Simulation summary

anatase-type TiO₂ doped with 1 Ti-site Al and 1 O-site Cl per 16 formula units, lowest arrangement found, stress-free, space group P1, the ideal anatase cell's axes a ≤ b
functional: GGA-PBEsol
remark: not checked against measurements
lattice parameter a: 3.756 Å
lattice constant b: 3.822 Å
c: 9.538 Å
volume per f.u.: 34.23 Å^3
largest deviation of α, β or γ from 90°: 0.2 degrees

polar o-phase (Pca21) HfO₂ containing uncompensated O vacancies at a site concentration of 1.56%, stress-free, Hf32O63 cell
functional: GGA-PBEsol
remark: not checked against measurements
lattice parameter a: 5.227 Å
b: 5.017 Å
lattice parameter c: 5.033 Å

layered hexagonal (held flat) Al0.75Sc0.25N with Y on 16.7% of the cation sites, stress-free, one quasi-random Al28Sc12Y8N48 cell
functional: r2SCAN+rVV10
remark: not checked against measurements
lattice parameter a: 3.509 Å
lattice parameter c: 4.439 Å

w-AlN:Sc with Sc at 41.7% of cation sites, (0001) film at -1% biaxial strain, one quasi-random Al28Sc20N48 cell
functional: GGA-PBEsol
remark: not checked against measurements
lattice parameter a: 3.285 Å
lattice parameter c: 5.018 Å

anatase-phase TiO₂ with 2 Al substituted for Ti and 1 O atom removed in a cell of 8 formula units, lowest arrangement found, (001) film at -2% biaxial strain, space group P1, the ideal anatase cell's axes a ≤ b
functional: LDA
remark: not checked against measurements; the anatase cell is partly reconstructed; functionals give different forms of the anatase cell
lattice parameter a: 3.324 Å
lattice constant b: 3.506 Å
c: 10.238 Å
volume per f.u.: 28.49 Å^3
largest deviation of α, β or γ from 90°: 16.2 degrees

hexagonal MoHfP in P6̄2m, hexagonal
functional: r²SCAN
lattice parameter a: 6.902 Å
c: 3.405 Å

w-Al₀.₆₇Sc₀.₃₃N:B with B at 8.33% of cation sites, (0001) film at +2% biaxial strain, one quasi-random Al28Sc16B4N48 cell
functional: r2SCAN+rVV10
remark: not checked against measurements
lattice parameter a: 3.310 Å
lattice parameter c: 4.788 Å

Yb-doped layered hexagonal GaN (16.7% of cation sites, layers held flat), stress-free, one quasi-random Ga40Yb8N48 cell
functional: r²SCAN
remark: not checked against measurements
lattice parameter a: 3.411 Å
lattice parameter c: 4.737 Å

Be-doped zinc-blende ZnO (4.17% of cations replaced), stress-free, one quasi-random Zn46Be2O48 cell
functional: GGA-PBEsol
remark: not checked against measurements
lattice parameter a: 4.514 Å

LiSr2Ge3 in Fddd, axes a < b < c
functional: r²SCAN
lattice parameter a: 8.661 Å
lattice constant b: 15.055 Å
c: 18.379 Å

polar orthorhombic (Pca21) Hf₀.₅Zr₀.₅O₂ with Be on 6.25% of the cation sites and compensating vacancies on 3.12% of the O sites, stress-free, one quasi-random Hf15Zr15Be2O62 cell
functional: LDA
remark: not checked against measurements
lattice parameter a: 5.182 Å
b: 4.995 Å
lattice parameter c: 5.035 Å

wurtzite GaN with Ca on 16.7% of the cation sites and Ge on 16.7% of the cation sites, stress-free, one quasi-random Ga32Ca8Ge8N48 cell
functional: LDA
remark: not checked against measurements
lattice parameter a: 3.240 Å
lattice parameter c: 5.222 Å